Simulation summary

Compound, Method, Remark, Hole barrier from the film into the substrate [eV], Electron barrier from the substrate into the film [eV]
ZrSiO4(110) grown on Al4CO4(010), r2SCAN+rVV10 with HSE06 band edges, -, -0.58, 0.70
P63/m Si3N4(11-20) on Imma MgB7(011), r2SCAN+rVV10 with HSE06 band edges, -, -2.26, 1.38
K2Se3(010) grown on SnO(001), r2SCAN+rVV10 with HSE06 band edges, -, -0.26, 0.98
SiGe(110) grown on MgTiO3(01-12), r2SCAN+rVV10 with HSE06 band edges, -, 4.16, -0.10
SrO(100) grown on ZnTiO3(0001), r2SCAN+rVV10 with HSE06 band edges, -, 1.78, 1.79
hexagonal BN(0001) grown on BaMg2Sb2(0001), r2SCAN+rVV10 with HSE06 band edges, -, -3.01, 1.34
SrZn2As2(0001) grown on ZrS2(0001), r2SCAN+rVV10 with HSE06 band edges, -, 1.46, 0.88
tetragonal BaTiO3(110) grown on P2O5(100), r2SCAN+rVV10 with HSE06 band edges, -, 1.89, -2.43
RuGa2(111) grown on Bi2Al4O9(010), r2SCAN+rVV10 with HSE06 band edges, -, 2.86, -0.41
GaPO4(10-12) grown on La2SiO5(010), r2SCAN+rVV10 with HSE06 band edges, -, -2.20, -1.73
tetragonal GeO2(110) grown on Cs2GeF6(110), r2SCAN+rVV10 with HSE06 band edges, -, 3.86, -1.18
Ca4Sb2O(001) grown on Xe(100), r2SCAN+rVV10 with HSE06 band edges, -, 4.02, -1.58
Cu2ZnGeTe4(001) grown on tetragonal BaTiO3(210), r2SCAN+rVV10 with HSE06 band edges, -, 2.27, -0.62
Cmcm Ta3N5(110) on R-3m B6O(01-12), r2SCAN+rVV10 with HSE06 band edges, -, -0.43, -1.00
GdTaO4(001) grown on rhombohedral MoS2(0001), r2SCAN+rVV10 with HSE06 band edges, 4f levels left out, -2.65, 1.54
GaSb(110) grown on SnO2(110), r2SCAN+rVV10 with HSE06 band edges, -, 3.07, 0.83